Calculated properties

rhombohedral K$_3$SbS$_3$ (R3c, #161) by PET-OMAD-S (machine-learned potential) → lowest zone-center optical phonon frequency (negative if imaginary) 57.32 1/cm
Ru5GeSi4 (R-3m) by SevenNet-l3i5 (machine-learned potential) → volume 13 Å3/atom